TASK predicts that La2O3 (Pnma) has a hole conductivity effective mass (directional harmonic mean) of 2.521 m₀.
DFT (LDA) gives Mn$_{2}$GeSe$_{4}$ (I$\bar{4}$2m, no. 121) (remark: doubtful) a hole conductivity effective mass (directional harmonic mean) of 1.304 m₀.
DFT (r2SCAN) gives RbCrSe$_{2}$O$_{8}$ (P$\bar{3}$, no. 147) (remark: doubtful) a hole conductivity effective mass (directional harmonic mean) of 8.618 m₀.
HLE17 gives Na$_{3}$ScCl$_{6}$ (R3, no. 146) (with the lattice vectors of Na$_{3}$LuCl$_{6}$) (remark: doubtful) a hole conductivity effective mass (directional harmonic mean) of 7.980 m₀.
optB88-vdW gives C4Cl6Ge2O4Ru (P21/c) (remark: doubtful) a hole conductivity effective mass (directional harmonic mean) of 4.223 m₀.
DFT (LDA) predicts that C$_{20}$H$_{12}$Cl$_{2}$N$_{4}$O$_{4}$ (Cc, no. 9) has a hole conductivity effective mass (directional harmonic mean) of 5.798 m₀.
DFT-PBEsol predicts that AlLiSe2 (No. 122) (-2.4% strain along the [100] axis, no transverse cell relaxation) has a hole conductivity effective mass (directional harmonic mean) of 0.534 m₀, a strain energy per atom of 2.689 meV atom⁻¹ and a uniaxial stress (tension positive) of -1.391 GPa.
TASK gives 1T-PtS2 (P-3m1) (+4.5% shear strain between [11-20] and [0001]) (remark: doubtful) a hole conductivity effective mass (directional harmonic mean) of 0.525 m₀.
rVV10 gives C8H9NSe (P-1) (+1.5% biaxial strain in the (001) plane, other dimensions held) (remark: doubtful) a hole conductivity effective mass (directional harmonic mean) of 3.393 m₀.
TASK gives GaBN$_{2}$ (P$\bar{6}$m2, no. 187) (pressure: 4 GPa) (remark: doubtful) a hole conductivity effective mass (directional harmonic mean) of 0.507 m₀.
DFT (LDA) predicts that R-Nb2O5 (C2/m) (+0.75% biaxial strain in the (100) plane) has a hole conductivity effective mass (directional harmonic mean) of 1.919 m₀.
HLE17 predicts that PbCd$_{3}$SeTe$_{3}$ (Pmm2, no. 25) (+1% (001) biaxial strain) (remark: doubtful) has a hole conductivity effective mass (directional harmonic mean) of 1.104 m₀.